First-principles data

r²SCAN on r²SCAN+rVV10 geometries gives the adsorbed product of the step O-H* + SiH3(NiPr2) → O-SiH3* + HNiPr2 on Si0.5Ge0.5(100) with all dimers as OH–Si–Ge–H, alternating in orientation along the row (surface coverage 0.82 nm⁻²) (remark: one random arrangement of the alloy; the product may have lower forms) a ΔE_vac (adsorbate-covered minus adsorbate-free surface) of 0.15 eV.